{"formula": "the reaction CH3CC* → CH2CC* + H* on Al/Cu-terminated θ-CuAl2(101)", "xc": "optB88-vdW//rev-vdW-DF2", "remark": "not checked against measurements", "ΔE_r (each adsorbed species calculated separately) [eV]": 0.13}
{"formula": "dissociation of adsorbed CHCHCHCC into adsorbed CCHCHCC and H on Ir(100)", "xc": "r2SCAN+rVV10//rev-vdW-DF2", "remark": "not checked against measurements", "ΔE_r (each adsorbed species calculated separately) [eV]": 0.13}
{"formula": "the reaction O2* → 2 O* on Al/Cu-terminated η2-CuAl(001) (axes b < c < a)", "xc": "r2SCAN+rVV10//rev-vdW-DF2", "remark": "not checked against measurements", "ΔE_r (each adsorbed species calculated separately) [eV]": -3.99}
{"formula": "the reaction ZrCpCl2* + Al(CH3)2Cl2* → Zr(CH3)CpCl2* + Al(CH3)Cl2* on Al-terminated D023-ZrAl3(110)", "xc": "r2SCAN+rVV10//rev-vdW-DF2", "remark": "this method puts whole depositions too far uphill", "ΔE_r (each adsorbed species calculated separately) [eV]": 0.00}
{"formula": "HCOOH* + Cl* → HCOO* + HCl* on Ru(0001) (5.9 Cl/nm² precoverage)", "case": "cell cross-section 1.02 nm^2", "xc": "rev-vdW-DF2", "remark": "not checked against measurements", "ΔE_r (each adsorbed species calculated separately) [eV]": 0.31}
{"formula": "SiH2Cl–H bond-breaking step SiH3Cl* → SiH2Cl* + H* on Si-terminated Mo3Si(110) with 3.7 N(CH3)2 nm⁻² preadsorbed", "case": "cell cross-section 1.35 nm^2", "xc": "r2SCAN+rVV10//rev-vdW-DF2", "remark": "not checked against measurements; an adsorbed state may be short-lived; the layer rearranges into a higher form than its reference, and a lower one may exist; the search may have missed a lower arrangement of the layer", "ΔE_r (each adsorbed species calculated separately) [eV]": 0.27}
{"formula": "elementary step HCOOH* → HCOO* + H* on (CH3)3CN-covered Mo(321) with 3.0 preadsorbed (CH3)3CN per nm²", "case": "cell cross-section 1.67 nm^2", "xc": "optB88-vdW//rev-vdW-DF2", "remark": "not checked against measurements; the layer rearranges into a lower form than its reference; the layer rearranges into a higher form than its reference, and a lower one may exist; the layer has a lower arrangement that the search missed; the search may have missed a lower arrangement of the layer", "ΔE_r (each adsorbed species calculated separately) [eV]": -1.80}
{"formula": "reaction SiCH3* → CH3* + Si* on Si-terminated HfSi(210) (axes b < c < a)", "xc": "RPBE//rev-vdW-DF2", "remark": "not checked against measurements", "ΔE_r (each adsorbed species calculated separately) [eV]": 0.41}
{"formula": "decomposition of Co(CO)(NO)* to Co(NO)* + CO* on O-covered Al/Co-terminated CoAl(110) at 11.0 O/nm²", "case": "cell cross-section 0.91 nm^2", "xc": "optB88-vdW//rev-vdW-DF2", "remark": "this method puts whole depositions too far uphill; the surface itself rearranges; the layer rearranges into a higher form than its reference, and a lower one may exist", "ΔE_r (each adsorbed species calculated separately) [eV]": -0.47}
{"formula": "reaction Ta(NH2)(Cp)* → TaCp(NH)* + H* on N-terminated ε-TaN(10-11)", "xc": "r2SCAN+rVV10//rev-vdW-DF2", "remark": "this method puts whole depositions too far uphill", "ΔE_r (each adsorbed species calculated separately) [eV]": -1.10}
{"formula": "reaction AlH(Me-amd)* → AlH* + Me-amd* on Al-terminated Ni2Al3(10-11)", "case": "Me-amd: N,N'-dimethylacetamidinate", "xc": "rev-vdW-DF2", "remark": "this method puts whole depositions too far uphill", "ΔE_r (each adsorbed species calculated separately) [eV]": -0.06}
{"formula": "dissociation of adsorbed CCHCHCHO into adsorbed CHCHCHC and O on Pt(111)", "xc": "r2SCAN+rVV10//rev-vdW-DF2", "remark": "not checked against measurements", "ΔE_r (each adsorbed species calculated separately) [eV]": 0.41}
{"formula": "Ge monolayer on Si(001)-(2×1), bare except at the reaction site", "case": "reaction SiHCl* → SiCl* + H* (decomposition of an adsorbed fragment; the group's H moves to a surface Ge atom that is bonded to its site) bridging neighbouring atoms of two dimers in one row (Ge and Ge), periodic surface cell, 2.36 nm²", "xc": "HSE06-D3(BJ)//r2SCAN+rVV10", "remark": "not checked against measurements; the reference surface relaxed to a lower form", "reaction energy (ΔE_rxn) [eV]": 0.21, "reaction energy for forming the product at the most favourable site found [eV]": -0.20}
{"formula": "RuAl(110) with 4.0 chlorine atoms per square nanometre on the terrace", "case": "etch step *RuCl3 + *Cl → RuCl4(g) (the Ru is an adatom, and takes Cl from the terrace), 1.00 nm^2 surface supercell", "xc": "r2SCAN+rVV10", "remark": "not checked against measurements; a structure isn't fully relaxed; r2SCAN+rVV10's magnetism here may be an artefact; the open-shell product is less sure", "reaction energy to the separated products [eV]": 5.63, "product desorption energy [eV]": 6.13}
{"formula": "splitting of surface-bound SiH3Cl into surface-bound SiH3 and one chlorine adatom on the Si termination of C54-TiSi2(111) precovered with C6H6 at an areal density of 1.7 nm⁻²", "case": "cell cross-section 1.82 nm^2", "xc": "optB88-vdW//rev-vdW-DF2", "remark": "not checked against measurements; a pose with a barely broken bond is lower; an adsorbed state may be short-lived", "ΔE_r (each adsorbed species calculated separately) [eV]": -0.27}
{"formula": "bare hexagonal La2O3(0001)", "case": "etch step SOCl2(g) → Cl (on 2 La) + SOCl (on 1 La and 1 O), with the surface's La-O formed (SOCl2 breaking its S-Cl bond), 1.20 nm² cell", "xc": "HSE06-D3(BJ)//r2SCAN+rVV10", "remark": "not checked against measurements", "reaction energy from separated reactants to product [eV]": -2.81}
{"formula": "Si(100)-(2×1), with one F on each dimer atom", "case": "etch step F(g) → F (on its neighbour Si), with the surface's Si-Si parted (the first reaction of F• near the Si-Si back bond of (*Ge)(*Si)SiF2; once the site has reacted with 1 F2; Ge in place of one of the site's Si neighbours), 1.18 nm² cell", "xc": "HSE06-D3(BJ)//r2SCAN+rVV10 with a ωB97M-V cluster correction", "remark": "not checked against measurements", "reaction energy from the separated reactants to the product [eV]": -3.00}
{"formula": "reaction Mo(Cp)* + H* → Mo* + CpH* on Mo/N-terminated β-Mo2N(001)", "xc": "rev-vdW-DF2", "remark": "this method puts whole depositions too far uphill", "ΔE_r (each adsorbed species calculated separately) [eV]": 0.66}
{"formula": "LaF3(0001) facet", "case": "ligand transfer F* + AlCl(CH3)2 → CH3* + AlFCl(CH3), which hands CH3 to a top La atom (originally bonded to 9 F; already with 1 CH3 in place of as many F), 1.33 nm^2 surface supercell", "xc": "ωB97M-V//r2SCAN+rVV10", "remark": "not checked against measurements; the ligand ends on another atom", "overall reaction energy, separated reactants to separated products [eV]": 0.97, "product desorption energy [eV]": 1.23}
{"formula": "CH2CCH* → CH2* + CHC* on Al-terminated NiAl(100)", "xc": "r2SCAN+rVV10//rev-vdW-DF2", "remark": "not checked against measurements", "ΔE_r (each adsorbed species calculated separately) [eV]": 0.31}
{"formula": "vitreous Si2N2O", "case": "reaction Si-N + HCl → Si-Cl + H-N of one molecule with one Si-N bond, one site chosen for a low TS energy: bond length 1.73 Å, Si under attack bound to 1 O and 3 N, departing N bound to 3 Si at 93° and 156° from the bond", "xc": "PBE0-D3(BJ) on r2SCAN+rVV10 geometries", "remark": "the same calculation in r2SCAN+rVV10 missed its lab check on reaction energies; a learned potential made the glass; the attacked bond doesn't fully break", "energy of reaction from the separated gas molecule and glass, negative when energetically favored [eV]": -0.17}
{"formula": "the reaction H2* → 2 H* on Rh(211) precovered with 2.2 (EtCp) per nm²", "case": "1.78 nm² cell", "xc": "rev-vdW-DF2", "remark": "not checked against measurements; it may split as it lands; the search may have missed a lower arrangement of the layer", "ΔE_r (each adsorbed species calculated separately) [eV]": -0.88}
{"formula": "clean InP(110)", "case": "reaction Si2Cl6 → SiCl3* + SiCl3* (dissociative adsorption; SiCl3 = trichlorosilyl), periodic surface cell, 1.47 nm²", "xc": "ωB97M-V//r2SCAN+rVV10", "remark": "not checked against measurements", "reaction energy relative to the separated reactants [eV]": -1.93}
{"formula": "OH-terminated α-cristobalite SiO2(101) with 4.9 OH nm⁻² as single silanols", "case": "reaction O-AlMeCl* + H → O-AlCl(CH2)* + H2 (hydrogen abstraction by a radical; following O-H* + AlMe2Cl → O-AlMeCl* + CH4; the grafted Al is bonded to one O and one OH of the surface), slab area 1.63 nm² per cell", "xc": "RPBE//r2SCAN+rVV10", "remark": "not checked against measurements", "overall reaction energy ΔE (isolated reactants → isolated products) [eV]": -0.17, "relative energy of the adsorbed product state before desorption (separated reactants = 0) [eV]": -0.16, "desorption energy of the gas-phase product [eV]": -0.01}
{"formula": "surface step H2O* + I* → HI* + OH* on the Sc/Si-terminated (010) surface of ScSi, indexed with axes c < a < b", "xc": "r2SCAN+rVV10//rev-vdW-DF2", "remark": "not checked against measurements", "ΔE_r (each adsorbed species calculated separately) [eV]": 1.24}
{"formula": "H-terminated diamond(111) with one H per top C atom", "case": "etch step (*C)3CH + Br(g) → (*C)3C• + HBr(g) (Br• taking H), 0.88 nm^2 surface supercell", "xc": "HSE06-D3(BJ)//r2SCAN+rVV10 with a ωB97M-V cluster correction", "remark": "not checked against measurements; without the halogen atom's spin-orbit coupling", "overall reaction energy, separated reactants to separated products [eV]": 0.70}
{"formula": "a-SiO2 (1 OH per 6 Si, Si36O75H6 supercell)", "case": "reaction Si-O + H2S → Si-SH + H-O of one molecule with one Si-O bond, single typical site: bond length 1.61 Å, Si under attack with 4 O neighbors, departing O with 2 Si neighbors and a bond angle of 156°", "xc": "r2SCAN+rVV10", "remark": "this method missed its lab check on reaction energies; the glass is a bond-switching model", "energy of reaction from the separated gas molecule and glass, negative when energetically favored [eV]": 1.22}
{"formula": "cleavage of chlorine from surface-bound SiCl2I, with SiClI and Cl both staying adsorbed, on Mo5Si3(110) terminated by silicon", "xc": "rev-vdW-DF2", "remark": "not checked against measurements", "ΔE_r (each adsorbed species calculated separately) [eV]": -0.85}
{"formula": "the reaction Ti(CH3)* → Ti* + CH3* on Si/Ti-terminated Ti5Si3(0001)", "xc": "rev-vdW-DF2", "remark": "this method puts whole depositions too far uphill; the program warned about an electronic state", "ΔE_r (each adsorbed species calculated separately) [eV]": -0.56}
{"formula": "the reaction HCl* → Cl* + H* on Al-terminated Al3Ti(110) precovered with 11.4 Cl per nm²", "case": "1.4 nm² cell", "xc": "rev-vdW-DF2", "remark": "not checked against measurements; the surface itself rearranges; the layer rearranges into a lower form than its reference; an adsorbed state may be short-lived; the layer has a lower arrangement that the search missed; may include a further rebuilding of the surface", "ΔE_r (each adsorbed species calculated separately) [eV]": -0.73}
{"formula": "H-terminated Ge(111) (one H per surface Ge atom)", "case": "etch step (*Ge)3GeCl + Cl2(g) → (*Ge)2GeCl2 + *GeCl (Cl2 breaking the Ge-Ge back bond), supercell cross-section 1.25 nm²", "xc": "HSE06-D3(BJ)//r2SCAN+rVV10", "remark": "not checked against measurements; a ligand bridges two atoms, which the equation doesn't show; other bonds change too", "reaction energy from separated reactants to product [eV]": -0.36}
{"formula": "formation of SiH2Cl* and H* from SiH3Cl* on the Co/Si-terminated CoSi(100) slab at an initial coverage of 13.7 Si* per nm²", "case": "cell cross-section 1.17 nm^2", "xc": "r2SCAN+rVV10//rev-vdW-DF2", "remark": "not checked against measurements; the slab's lower magnetic state isn't used", "ΔE_r (each adsorbed species calculated separately) [eV]": -1.03}